| compound | case | theory | remark | result |
|---|---|---|---|---|
| amorphous indium gallium zinc oxide with an atomic ratio of In:Ga:Zn = 2:1:2 | O atom (bonded to 3 In and 1 Zn; 2.83 Å from the defect) at an O vacancy holding two H (charge 0; as two H on metals; the missing O was bonded to 2 In, 1 Ga and 1 Zn; nearest metals Zn at 1.9 Å, In at 2.2 Å, Ga at 2.3 Å, In at 2.6 Å and Zn at 3.1 Å) | LAK on r2SCAN geometries | such values missed their lab check; a learned potential made the glass; includes a lasting rearrangement of the glass | ¹⁷O quadrupole coupling constant (C_Q) 2.95 MHz |
| low-density amorphous InGaZnO4 (5.53 g/cm³) | O atom (bonded to 2 In and 1 Zn at 1.89 to 2.05 Å), sample 6, generated by quenching, no defect introduced | HSE06 on r2SCAN geometries | such values missed their lab check; a learned potential made the glass | ¹⁷O quadrupole coupling constant (C_Q) 5.17 MHz |
| amorphous indium gallium zinc oxide with an atomic ratio of In:Ga:Zn = 3:2:1 | O atom (bonded to 2 In, 1 Ga and 1 Zn; 3.89 Å from the defect) at an O vacancy holding one H (charge +1; as H on metal; the missing O was bonded to 3 In and 1 Ga; nearest metals In at 1.9 Å, In at 2.2 Å, In at 2.6 Å, Ga at 2.7 Å and In at 3.8 Å) | LAK on r2SCAN geometries | such values missed their lab check; a learned potential made the glass | ¹⁷O quadrupole coupling constant (C_Q) -2.60 MHz |
| amorphous indium gallium zinc oxide with an atomic ratio of In:Ga:Zn = 4:1:1 | O atom (bonded to 2 In and 1 Ga; to 3 In and 1 Ga without the defect; 3.33 Å from the defect) at interstitial H (charge +1; as a hydroxyl; nearest metals Zn at 2.2 Å, Zn at 2.3 Å, In at 2.7 Å, In at 2.7 Å and In at 2.8 Å) | HSE06 on r2SCAN geometries | such values missed their lab check; a learned potential made the glass; includes a lasting rearrangement of the glass | ¹⁷O quadrupole coupling constant (C_Q) -3.73 MHz |
| gallium zinc oxide (amorphous, 2 Ga per 1 Zn) | O atom (bonded to 2 Ga and 1 Zn; 3.22 Å from the defect) at an O vacancy holding two H (charge +2; as one H on metal and a hydroxyl; the missing O was bonded to 3 Ga; nearest metals Ga at 1.6 Å, Ga at 2.0 Å, Ga at 2.3 Å, Zn at 3.1 Å and Ga at 3.2 Å) | HSE06 on r2SCAN geometries | such values missed their lab check; a learned potential made the glass | ¹⁷O quadrupole coupling constant (C_Q) 5.70 MHz |
| indium gallium oxide (amorphous, 2 In per 1 Ga) | O atom (bonded to 3 In and 1 Ga at 2.11 to 2.22 Å), sample 2, generated by quenching, no defect introduced | DFT-r2SCAN | such values missed their lab check; a learned potential made the glass | ¹⁷O quadrupole coupling constant (C_Q) -1.96 MHz; quadrupole asymmetry parameter η 0.72 |
| amorphous In-Ga oxide (In:Ga = 1:2) | O atom (bonded to 1 In and 2 Ga; 2.74 Å from the defect) at interstitial H (charge -1; as H on metal; nearest metals Ga at 1.5 Å, Ga at 2.1 Å, In at 2.8 Å, Ga at 2.8 Å and In at 2.9 Å) | LAK on r2SCAN geometries | such values missed their lab check; a learned potential made the glass; usually not the lowest form at this charge | ¹⁷O quadrupole coupling constant (C_Q) 5.53 MHz |
| indium zinc oxide (amorphous, 1 In per 1 Zn) | O atom (bonded to 1 In and 2 Zn at 1.91 to 2.09 Å), sample 2, generated by quenching, no defect introduced | DFT-r2SCAN | such values missed their lab check; a learned potential made the glass | ¹⁷O quadrupole coupling constant (C_Q) 3.06 MHz; quadrupole asymmetry parameter η 0.50 |
| amorphous indium gallium zinc oxide with an atomic ratio of In:Ga:Zn = 3:1:2 | O atom (bonded to 1 Ga and 3 Zn; 3.65 Å from the defect) at an O vacancy holding one H (charge -1; as H on metal; the missing O was bonded to 2 In and 1 Ga; nearest metals Ga at 1.8 Å, In at 2.2 Å, In at 2.4 Å, Ga at 3.4 Å and Zn at 3.5 Å) | LAK on r2SCAN geometries | such values missed their lab check; a learned potential made the glass; it may ionize in a larger cell; metals trap two of the electrons, and in HSE06 such forms are almost never as stable as charge +1 | ¹⁷O quadrupole coupling constant (C_Q) 0.77 MHz |
| amorphous indium gallium zinc oxide with an atomic ratio of In:Ga:Zn = 10:1:1 | O atom (bonded to 3 In and 1 Zn at 1.96 to 2.28 Å), sample 3, generated by quenching, no defect introduced | r2SCAN with semicore states | such values missed their lab check; a learned potential made the glass | ¹⁷O quadrupole coupling constant (C_Q) 3.70 MHz |
| amorphous indium gallium zinc oxide with an atomic ratio of In:Ga:Zn = 3:1:1 | O atom (bonded to 3 In and 1 Ga; 2.35 Å from the defect) at an O vacancy (charge +2; the missing O was bonded to 2 In, 1 Ga and 1 Zn; nearest metals Zn at 2.1 Å, In at 2.4 Å, Ga at 2.5 Å, In at 2.7 Å and Zn at 3.3 Å) | HSE06 on r2SCAN geometries | such values missed their lab check; a learned potential made the glass; includes a lasting rearrangement of the glass | ¹⁷O quadrupole coupling constant (C_Q) -3.33 MHz |
| amorphous In-Zn oxide (In:Zn = 1:5) | O atom (bonded to 4 Zn; to 5 Zn without the defect; 2.96 Å from the defect) at an O vacancy (charge 0; the missing O was bonded to 4 Zn; nearest metals Zn at 1.4 Å, Zn at 1.7 Å, Zn at 2.1 Å, Zn at 2.5 Å and Zn at 3.6 Å) | HSE06 on r2SCAN geometries | such values missed their lab check; a learned potential made the glass | ¹⁷O quadrupole coupling constant (C_Q) 1.65 MHz |
| amorphous indium gallium zinc oxide with an atomic ratio of In:Ga:Zn = 1:2:1 | O atom (bonded to 1 In and 2 Ga; 3.79 Å from the defect) at an O vacancy (charge +2; the missing O was bonded to 3 Ga; nearest metals Ga at 2.5 Å, Ga at 2.7 Å, Ga at 3.3 Å, Zn at 3.3 Å and Zn at 3.4 Å) | HSE06 on r2SCAN geometries | such values missed their lab check; a learned potential made the glass; includes a lasting rearrangement of the glass; the sign means little, as η is near 1 | ¹⁷O quadrupole coupling constant (C_Q) 5.45 MHz |
| amorphous indium gallium zinc oxide with an atomic ratio of In:Ga:Zn = 1:3:2 | O atom (bonded to 2 Ga and 1 Zn; 2.83 Å from the defect) at an O vacancy (charge +2; the missing O was bonded to 3 Ga; nearest metals Ga at 1.7 Å, Ga at 1.9 Å, Zn at 3.1 Å, Zn at 3.3 Å and Ga at 3.4 Å) | DFT-r2SCAN | such values missed their lab check; a learned potential made the glass; includes a lasting rearrangement of the glass; the sign means little, as η is near 1 | ¹⁷O quadrupole coupling constant (C_Q) -3.69 MHz; quadrupole asymmetry parameter η 0.95 |
| amorphous In-Ga-Zn oxide (In:Ga:Zn = 1:1:4) | O atom (bonded to 2 In and 1 Ga; 3.45 Å from the defect) at interstitial H (charge +1; as a hydroxyl; nearest metals Zn at 2.3 Å, Zn at 2.5 Å, Zn at 2.5 Å, In at 2.6 Å and Ga at 2.7 Å) | LAK on r2SCAN geometries | such values missed their lab check; a learned potential made the glass | ¹⁷O quadrupole coupling constant (C_Q) 4.15 MHz |
| amorphous indium gallium zinc oxide with an atomic ratio of In:Ga:Zn = 2:1:1 | O atom (bonded to 2 In and 2 Zn; 3.97 Å from the defect) at an O vacancy (charge 0; the missing O was bonded to 1 Ga and 2 Zn; nearest metals Ga at 1.6 Å, Zn at 1.6 Å, Zn at 2.8 Å, Zn at 3.0 Å and Zn at 3.3 Å) | DFT-r2SCAN | such values missed their lab check; a learned potential made the glass | ¹⁷O quadrupole coupling constant (C_Q) 1.72 MHz; quadrupole asymmetry parameter η 0.31 |
| amorphous In2O3 (a-In2O3) | O atom (bonded to 4 In at 2.11 to 2.21 Å) (the lower in coupling of 2 such), sample 2, generated by quenching, no defect introduced | r2SCAN with semicore states | such values missed their lab check; a learned potential made the glass; the sign means little, as η is near 1 | ¹⁷O quadrupole coupling constant (C_Q) 1.28 MHz |
| indium gallium oxide (amorphous, 3 In per 1 Ga) | O atom (bonded to 3 In and 1 Ga; 3.93 Å from the defect) at interstitial H (charge +1; as a hydroxyl; nearest metals In at 2.6 Å, In at 2.6 Å, Ga at 2.8 Å, In at 2.8 Å and In at 3.2 Å) | LAK on r2SCAN geometries | such values missed their lab check; a learned potential made the glass; includes a lasting rearrangement of the glass | ¹⁷O quadrupole coupling constant (C_Q) 1.64 MHz |
| amorphous indium gallium zinc oxide with an atomic ratio of In:Ga:Zn = 4:2:3 | O atom (bonded to 1 In and 3 Zn; 3.71 Å from the defect) at interstitial H (charge -1; as a hydroxyl; nearest metals Zn at 2.3 Å, Zn at 2.3 Å, Zn at 2.5 Å, In at 2.7 Å and In at 3.1 Å) | LAK on r2SCAN geometries | such values missed their lab check; a learned potential made the glass; it may ionize in a larger cell; metals trap two of the electrons, and in HSE06 such forms are almost never as stable as charge +1 | ¹⁷O quadrupole coupling constant (C_Q) -2.65 MHz |
| amorphous In-Ga-Zn oxide (In:Ga:Zn = 1:1:2) | O atom (bonded to 2 In and 2 Zn; 3.25 Å from the defect) at an O vacancy holding two H (charge 0; as two H on metals; the missing O was bonded to 2 In and 2 Zn; nearest metals Zn at 2.1 Å, Zn at 2.2 Å, In at 2.2 Å, In at 2.5 Å and Zn at 3.5 Å) | DFT-r2SCAN | such values missed their lab check; a learned potential made the glass | ¹⁷O quadrupole coupling constant (C_Q) -1.28 MHz; quadrupole asymmetry parameter η 0.07 |
| amorphous indium gallium zinc oxide with an atomic ratio of In:Ga:Zn = 5:1:3 | O atom (bonded to 2 In and 2 Zn at 2.00 to 2.18 Å), sample 1, generated by quenching, no defect introduced | HSE06 on r2SCAN geometries | such values missed their lab check; a learned potential made the glass | ¹⁷O quadrupole coupling constant (C_Q) 1.03 MHz |
| indium zinc oxide (amorphous, 1 In per 3 Zn) | O atom (bonded to 1 In and 3 Zn; 1.91 Å from the defect) at interstitial H (charge -1; as a hydroxyl; nearest metals Zn at 2.4 Å, Zn at 2.5 Å, Zn at 2.6 Å, Zn at 2.6 Å and Zn at 2.7 Å) | DFT-r2SCAN | such values missed their lab check; a learned potential made the glass; it may ionize in a larger cell; metals trap two of the electrons, and in HSE06 such forms are almost never as stable as charge +1 | ¹⁷O quadrupole coupling constant (C_Q) 1.98 MHz; quadrupole asymmetry parameter η 0.71 |